Simulation summary

Formula; Symmetry; Case; Theory; Theoretical VBM–CBM gap [eV]
V2WGe6; C222, orthorhombic; -; HSE06 hybrid DFT; 0.00
ordered Si0.5Sn0.5(001); Fmmm, orthorhombic; H-capped slab of thickness 21.9 Å; r2SCAN meta-GGA; 0.00